Calculated properties

1. Ag in Fm$\bar{3}$m, #225, In_Ag–Rh_Ag defect pair, 108-site supercell, pair separation 2.74 Å, lattice-site separation 2.90 Å, 4 common host neighbors: DFT (r2SCAN) shortest Rh-Ag distance 2.87 Å, displacement of Rh off the lattice site 0.04 Å